First-principles data

* bare surface of noncrystalline Al2O3, etch step *OH + *OH → *O + H2O(g) (H2O forming from OH and a neighbouring OH; once the site has reacted with 2 HF), at a site with one O that starts bonded to H at 0.97, Al at 1.86 and Al at 1.87 Å, whose 0.97 Å bond breaks, 1.11 nm² cell: r²SCAN+rVV10 (remark: not checked against measurements; includes a rearrangement after desorption; one patch of a glass that a learned potential made) E_des of the gaseous product 0.50 eV
* clean (110) surface of RuO2, etch step *Ru + *OH + HBr(g) → *Ru-Br + H2O(g) (HBr turning OH into H2O; once the site has reacted with 1 HBr), 1.18 nm² cell: r²SCAN+rVV10 (remark: not checked against measurements; a better way to the gas may need less; r2SCAN+rVV10's magnetism here may be an artefact) energy to desorb the gaseous product 2.42 eV
* amorphous Ta2O5 with a surface OH density of 4.7 nm⁻², etch step *Ta + *OH + HF(g) → *Ta-F + H2O(g) (HF turning OH into H2O), at a site with one Ta that starts bonded to O at 1.90, O at 1.90, O at 1.90, O at 2.04, O at 2.09 and O at 2.10 Å, 1.27 nm² cell: r²SCAN+rVV10 (remark: not checked against measurements; a better way to the gas may need less; one patch of a glass that a learned potential made; the surface is metastable, as it has a lower form) E_des of the gaseous product 1.32 eV
* Ta(110) whose terrace holds 0.8 Br atoms per nm², etch step *TaBr + *Br → TaBr2(g) (the Ta is an adatom, and takes Br from the terrace), 1.23 nm² cell: RPBE//r²SCAN+rVV10 (remark: not checked against measurements; the open-shell product is less sure) energy to desorb the gaseous product 4.42 eV
* β-Si3N4(0001) surface with 6.0 NH2 groups and 6.0 NH groups per nm², etch step (*N)2(*NH)SiCl + HF(g) + H2O(g) → (*N)2SiClF···*NH2 + H2O(g) (HF adding across the Si-N back bond (to *NH), with H2O as the proton's relay), 1.50 nm² cell: RPBE//r²SCAN+rVV10 (remark: not checked against measurements; includes a rearrangement after desorption; other bonds change too) E_des of the gaseous product -1.62 eV
* (10-10) face of AlN with one F adsorbed on each topmost Al site and one H on each topmost N site, etch step *AlF + *N + HF(g) + H2O(g) → *AlF-F + *N-H + H2O(g), where F is shared with Al (HF splitting its H-F bond over AlF and N, with H2O as the proton's relay), 0.93 nm² cell: HSE06-D3(BJ)//r²SCAN+rVV10 (remark: not checked against measurements; a better way to the gas may need less) E_des of the gaseous product 0.62 eV
* fluorinated w-ZnO(10-10) (11.9 F/nm²), ligand transfer F* + MoO2Cl2 → Cl* + MoO2FCl, which hands Cl to a top Zn atom (originally bonded to 4 F and 1 O), 1.34 nm² cell: r²SCAN+rVV10 (remark: not checked against measurements; includes a rearrangement after desorption; other bonds change too; the surface is metastable, as it has a lower form) energy to desorb the gaseous product 0.07 eV
* amorphous-state AlOF, ligand transfer F* + B(CH3)3 → CH3* + BF(CH3)2, which hands CH3 to a top Al atom (originally bonded to 4 F and 2 O), 1.39 nm² cell: RPBE//r²SCAN+rVV10 (remark: not checked against measurements; includes a rearrangement after desorption; one site of one small amorphous model; the starting site has a lower form) energy to desorb the gaseous product -1.07 eV
* bare GaSb(110), etch step *Ga + *SbH2 + HBr(g) → *Ga-Br + SbH3(g) (HBr turning SbH2 into SbH3; once the site has reacted with 2 HBr), 1.58 nm² cell: HSE06-D3(BJ)//r²SCAN+rVV10 (remark: not checked against measurements; a better way to the gas may need less) E_des of the gaseous product 1.12 eV
* α-quartz SiO2(10-10) with 7.6 × 10¹⁴ vicinal silanols cm⁻², etch step (*O)2SiF2 + HF(g) + HF(g) → (*O)SiF3 + *OH + HF(g) (HF breaking the Si-O back bond, with a second HF as the proton's relay; once the site has reacted with 1 HF), 1.31 nm² cell: r²SCAN+rVV10 (remark: not checked against measurements; a better way to the gas may need less) E_des of the gaseous product 0.36 eV